Computed values

Compound  Method  Valence offset (film less substrate) [eV]  Conduction offset (film less substrate) [eV]
P63/mmc InGaO3(0001) on P63mc ZnO(0001)A  r2SCAN+rVV10 with HSE06 band edges  -0.288  0.487
Pnma Sr2Si(001) on Pna21 CdP2(100)  r2SCAN+rVV10 with HSE06 band edges  0.799  -0.527